According to hybrid DFT (HSE06), HfO2 in the polar orthorhombic (Pca2₁) phase with anion-site N (3.12%) and compensating vacancies on 1.56% of the O sites (fully relaxed Hf32O61N2 supercell) has a direction-averaged clamped-strain static permittivity of 20.6, a static relative permittivity εr along the long axis a at constant strain of 18.5, a low-frequency dielectric constant along [010], clamped cell of 21.7 and a static dielectric tensor component ε33 at fixed strain, with 3 along the polar axis c of 21.6.